compound  system  method  remark  result
Al(acac)(CH3)2 adsorbate on the (110) facet of molybdenum  acac: acetylacetonate  rev-vdW-DF2  this method missed its lab check on binding energies; some starts fell apart, so it may be short-lived  adsorption free energy in the harmonic approximation at 200 °C and 10 Pa -1.47 eV; adsorption free energy in the harmonic approximation at 300 °C and 10 Pa -1.13 eV; adsorption free energy in the harmonic approximation at 400 °C and 10 Pa -0.80 eV
gaseous EtCOMe⁺  doublet, cation of: 2-butanone  ωB97X-D3(BJ)  -  shortest distance between bonded carbon and hydrogen atoms 1.097 Å; longest C–H bond length 1.107 Å; shortest C–C bond length 1.510 Å; C-C bond length (max.) 1.550 Å; internuclear distance of the C–O bond 1.203 Å
reaction Rh(MeCp)(chd)* → Rh(MeCp)* + chd* on Rh(111)  chd: 1,3-cyclohexadiene  harmonic transition-state theory on RPBE//rev-vdW-DF2  the saddle is mainly another motion than the bond's breaking; the reactant is unbound in this method, so this means little  log10 of the rate constant of the forward reaction in s⁻¹ at 200 °C 1.6; log10 of the rate constant of the forward reaction in s⁻¹ at 300 °C 3.5; log10 of the rate constant of the forward reaction in s⁻¹ at 400 °C 4.9
the reaction SiCl3N(CH3)2* → SiCl2N(CH3)2* + Cl* on Si-terminated TiSi(210) (axes b < c < a)  -  rev-vdW-DF2  not checked against measurements  reaction energy relative to isolated adsorbed species, without coadsorbate interactions -1.51 eV
the 180° domain wall on (10-10) in wurtzite Ga0.917La0.083N  the zigzag inversion boundary IDB*, one random arrangement of 216 sites  r2SCAN+rVV10  -  single-domain lattice parameter a 3.244 Å; lattice parameter c of a single domain 5.263 Å
methylated amorphous SiO2 (a model of SiOCH), with 2.8 Si-CH3 and 1.4 OH per nm²  reaction C6H15OSi* + H* → C6H16OSi at a full inhibitor layer of (tert-butyl)(dimethylamino)dimethylsilane (bound by SiMe2(tBu)(NMe2) + H* → SiC6H15* + C2H7N; 0.7 per nm²), 1.45 nm² cell  rev-vdW-DF2//r2SCAN+rVV10  r2SCAN+rVV10 missed its lab check on layers' densities and losses; from a constrained structure, not a true saddle; one patch of a glass that a learned potential made; the products lie above the transition state; the saddle may be that of another motion; the slab may have a lower form  activation energy Ea 5.31 eV
clean Ru(0001) surface  reaction HfCpCl3 → C5H4Cl3Hf* + H* (by C-H scission; HfCpCl3 = trichloro(cyclopentadienyl)hafnium), 1.01 nm² periodic slab, gas held at 10 Pa  transition-state theory on optB88-vdW//r2SCAN+rVV10  r2SCAN+rVV10 missed its lab check on sticking probabilities; the adsorbed molecule has a nearly broken bond  Arrhenius activation energy referenced to the adsorbed state at 250 °C 1.06 eV; log k (base 10, k in s⁻¹) for the surface reaction from the adsorbed state at 250 °C 2.8
clean α-Al2O3(0001)  C atom (bonded to 3 H and N; one of 4 alike) of intact adsorbed Zr(NEtMe)4, coverage 0.73 × 10¹⁴ cm⁻²  r2SCAN+rVV10  -  internuclear distance of the carbon-hydrogen bond 1.09 Å; internuclear distance of the carbon-nitrogen bond 1.49 Å; z coordinate relative to the highest non-hydrogen atom of the slab without adsorbate 2.7 Å
clean Co(0001) surface  reaction Ru(tmm)(CO)3 → C7H5O3Ru* + H* (by C-H scission; Ru(tmm)(CO)3 = tricarbonyl(trimethylenemethane)ruthenium), 0.84 nm² periodic slab, gas held at 10 Pa  transition-state theory on r2SCAN+rVV10  this method missed its lab check on sticking probabilities; with estimated vibrations  log10(k_rev/s⁻¹) at 250 °C 9.6; log10 of the reactive sticking probability at 250 °C 0.0
gas-phase oxidative addition Rh(acac)(CO) + N2H4 → Rh(acac)(NH2)2(CO)  acac: acetylacetonate  ωB97X-D3(BJ)  -  Rh Hirshfeld charge (first reactant) 0.26 e; d(N–N) of the reacting bond in the second reactant 1.42 Å; MBO of the reacting N–N bond in reactant 2 1.08; Hirshfeld atomic charge of N at the reaction center in reactant 2 -0.23 e
amorphous InGaZnO4 generated with a cooling rate of 270 K/ps  Ga atom (with a share of the trapped electrons; neighbours O at 1.92, 1.93, 1.93 and 1.98 Å; nearest metal Ga at 2.78 Å; 1.87 Å from the defect) at an O vacancy (charge 0; the missing O was bonded to 1 In, 1 Ga and 2 Zn; nearest metals Zn at 1.8 Å, Ga at 1.9 Å, In at 2.0 Å, Zn at 2.5 Å and Zn at 3.7 Å)  HSE06 on r2SCAN geometries  such values missed their lab check; a learned potential made the glass; the sign means little, as η is near 1  ⁷¹Ga quadrupole coupling constant (C_Q) -14.7 MHz; quadrupolar asymmetry 0.99
reaction 2 ZrF4(s) = Zr2F8(g)  framework structure, space group P42/m, 8 formula units per primitive cell  rev-vdW-DF2  this method missed its lab check on differences between like compounds; probably too high, as the crystal has no thermal expansion or disorder  S_gas − S_solid at 298 K and 1 bar 309 J/(mol K)